Computed values

MACE-MPA-0 (machine-learned potential) predicts that LiPdAgIn (F-43m) has a formation energy of -0.40 eV per atom.